Simulation summary

## CaMg2Pd2 in I4/mmm
DFT (PBEsol) results
volume: 20.5 Å³ per atom

## rhombohedral Ir3CoTi2 in R-3m
DFT (LDA) results
density of states within about 0.2 eV of the Fermi level: 1.295 states/eV per atom

## Hf2ZrCN2 in P3m1, +3% uniaxial strain along [11-20], other dimensions held
DFT (PBEsol) results
density of states within about 0.2 eV of the Fermi level: 0.273 states/eV per atom
energy relative to the unstrained cell: 15.60 meV/atom
uniaxial stress, positive in tension: 13.60 GPa

## cubic In3Mg in Pm-3m
vdW-DF-cx results
density of states within about 0.2 eV of the Fermi level: 0.394 states/eV per atom
mean Fermi velocity: 12.61 10⁵ m/s

## cubic Fe4NbSc in F-43m
DFT (PBEsol) results
bulk modulus: 182 GPa

## trigonal Pt2NbS5Se in P3m1
rVV10 results
remark: without LO-TO splitting
top optical phonon: 337 cm⁻¹

## tetragonal Sn2RuNiLa in I-4m2
hybrid DFT (HSE06) results
bulk modulus: 105 GPa

## cubic PtV3N in Pm-3m
HSE12s results
calculated band gap: 0.00 eV